First-principles data

LAK on r2SCAN geometries gives 4H-SiC:V (P63mc, [V] = 1.3×10²¹ cm⁻³, 2.78% of C sites) (neutral dopants in a periodic supercell, hexagonal site with 4 Si neighbours, lattice fixed at the undoped host's r2SCAN values, site symmetry m, without spin-orbit coupling) (remark: not checked against measurements; another form is close in energy, and other methods may prefer it) a theoretical mean energy of the lowest minority-spin V d level in the gap (above the valence band edge) of 0.82 eV, a theoretical bottom of the lowest minority-spin V d level in the gap (above the valence band edge) of 0.62 eV, a theoretical top of the lowest minority-spin V d level in the gap (above the valence band edge) of 1.22 eV, a filling of the lowest minority-spin V d level in the gap of 100 % and a share on V of the lowest minority-spin V d level in the gap of 45 %.